Computed values

## InGeSb in P63mc
TM results
density of states within about 0.2 eV of the Fermi level: 0.391 states/eV per atom

## Pd5Mn in Cmmm, #65
SOGGA results
density of states within about 0.2 eV of the Fermi level: 1.151 states/eV per atom
spin polarisation near the Fermi level: 7.34 %
largest spin moment on one atom: 3.897 μB

## Ti4VIn3 in I4/mmm, #139, +1% strain applied along the [100] axis
optB86b-vdW results
density of states within about 0.2 eV of the Fermi level: 0.650 states/eV per atom

## SrHg2Ga2 in P4/nmm, #129, (110) biaxial strain, ε_∥ = +2%, ε_⊥ = 0
DFT (PBEsol) results
remark: doubtful
density of states within about 0.2 eV of the Fermi level: 0.356 states/eV per atom

## ZrCoGa5 in P4/mmm, #123, using the LuCoGa5 cell parameters
DFT-LDA results
density of states within about 0.2 eV of the Fermi level: 0.405 states/eV per atom

## CuPbOS in P4/nmm, #129
r²SCAN+rVV10 results
remark: doubtful: the average over energy may be far from the value at the Fermi level itself, and can even change the other way
density of states within about 0.2 eV of the Fermi level: 0.459 states/eV per atom

## Mg2Sc2Co in I4/mmm
LAK results
remark: doubtful: it relaxed to a cell whose proportions differ from the given one's by over 8%
density of states within about 0.2 eV of the Fermi level: 0.297 states/eV per atom
spin polarisation near the Fermi level: 46.73 %
largest spin moment on one atom: 1.690 μB

## W4Mo3 in R-3m, #166, (0001) in-plane biaxial strain of +1.2%
DFT (r2SCAN) results
density of states within about 0.2 eV of the Fermi level: 0.462 states/eV per atom
energy relative to the unstrained cell: 6.851 meV/atom
mean in-plane stress, positive in tension: 5.774 GPa

## MoPd2Ag in P4/mmm, at 16 GPa
TASK results
density of states within about 0.2 eV of the Fermi level: 0.563 states/eV per atom
mean Fermi velocity: 4.046 10⁵ m/s
spin polarisation near the Fermi level: 88.48 %
largest spin moment on one atom: 2.571 μB

## Si2CGe in Pmc2_1, #26, (100) in-plane biaxial strain of -1%
SCAN results
density of states within about 0.2 eV of the Fermi level: 0.056 states/eV per atom

## MnTa3B4 in Pmm2, #25, using the TiTa3B4 cell parameters
DFT (PBEsol) results
density of states within about 0.2 eV of the Fermi level: 0.338 states/eV per atom
spin polarisation near the Fermi level: 21.48 %
largest spin moment on one atom: 2.151 μB

## PuCo2 in Fd-3m, #227
DFT (r2SCAN) results
remark: doubtful: the cell isn't fully relaxed
density of states within about 0.2 eV of the Fermi level: 1.855 states/eV per atom
spin polarisation near the Fermi level: 62.97 %
largest spin moment on one atom: 4.505 μB

## AlB2-type ZrB2 in P6/mmm, -1% uniaxial strain along [0001]
DFT-LDA results
density of states within about 0.2 eV of the Fermi level: 0.109 states/eV per atom
energy relative to the unstrained cell: 1.459 meV/atom
uniaxial stress, positive in tension: -4.306 GPa

## CoPdSi4 in R-3m, #166, using the RuPdSi4 cell parameters
DFT-LDA results
density of states within about 0.2 eV of the Fermi level: 0.229 states/eV per atom

## Cu2Ni3Sn2 in C2/m, #12
DFT (r2SCAN) results
density of states within about 0.2 eV of the Fermi level: 0.549 states/eV per atom

## LaLuAsBi in R3m, #160, (0001) biaxial strain, ε_∥ = +3%, ε_⊥ = 0
DFT (PBEsol) results
density of states within about 0.2 eV of the Fermi level: 0.170 states/eV per atom
mean Fermi velocity: 5.393 10⁵ m/s
energy relative to the unstrained cell: 21.34 meV/atom
mean in-plane stress, positive in tension: 3.904 GPa

## D022 ZrAl3 in I4/mmm, #139
SCAN results
density of states within about 0.2 eV of the Fermi level: 0.331 states/eV per atom
mean Fermi velocity: 6.216 10⁵ m/s

## CeAu2Si2 in I4/mmm, #139
DFT (PBEsol) results
remark: doubtful
density of states within about 0.2 eV of the Fermi level: 1.675 states/eV per atom

## Sn4FeAl2O in P-3m1
DFT (r2SCAN) results
density of states within about 0.2 eV of the Fermi level: 0.446 states/eV per atom
spin polarisation near the Fermi level: -9.25 %
largest spin moment on one atom: 2.499 μB

## PdPt2AgO6 in Cmmm, #65, (001) biaxial strain, ε_∥ = +2.4%, ε_⊥ = 0
DFT (PBEsol) results
density of states within about 0.2 eV of the Fermi level: 0.389 states/eV per atom
energy relative to the unstrained cell: 18.29 meV/atom
mean in-plane stress, positive in tension: 10.40 GPa

## Hf4WMn5 in P4/mmm, #123
rev-vdW-DF2 results
density of states within about 0.2 eV of the Fermi level: 1.002 states/eV per atom
largest spin moment on one atom: 0.042 μB

## Hf2MoIn in P4/mmm, #123
hybrid DFT (HSE06) results
density of states within about 0.2 eV of the Fermi level: 0.350 states/eV per atom
mean Fermi velocity: 6.078 10⁵ m/s

## Hf2V3Rh in R-3m, +1% biaxial strain in the (0001) plane
r²SCAN+SOC results
density of states within about 0.2 eV of the Fermi level: 0.548 states/eV per atom
energy relative to the unstrained cell: 2.262 meV/atom
mean in-plane stress, positive in tension: 2.327 GPa

## Pd2NiSn4 in R-3m, #166, +4.5% strain along the [1-100] axis, no transverse cell relaxation
hybrid DFT (HSE06) results
density of states within about 0.2 eV of the Fermi level: 0.310 states/eV per atom
energy relative to the unstrained cell: 17.02 meV/atom
uniaxial stress, positive in tension: 5.728 GPa